Crystal; Symmetry; Theory; Result; measured
cubic SnTiBa2O6; #225; G0W0 from r2SCAN, before the exciton; computed band gap by G0W0, before the exciton 4.90 eV; -
rhombohedral SnAu5; #155; r2SCAN; "density 16.58 g/cm³; energy above competing phases 35 meV/atom; states at Fermi level 0.28 per eV per atom"; density 16300 kg/m³, or 16.3 g/cm³ (ζ')
β-B2O3; Cmc21; r2SCAN; electronic permittivity 2.90; -
UGeV2O10; C2/c; r2SCAN; "electronic permittivity 5.29; lowest optical vibration at Γ 72 cm⁻¹; highest vibration at Γ, with the longitudinal shift 1039 cm⁻¹; mean frequency of the polar vibrations 205 cm⁻¹"; -